{"compound": "FeCrVTi", "space_group": "P4mm", "method": "r²SCAN + SOC", "MCA constant [MJ/m³]": 0.046, "E_MAE [meV per magnetic atom]": 0.0051, "magnetic anisotropy field HK [T]": 0.43, "κ (magnetic hardness)": 0.90, "upper limit of the energy product [kJ/m³]": 14}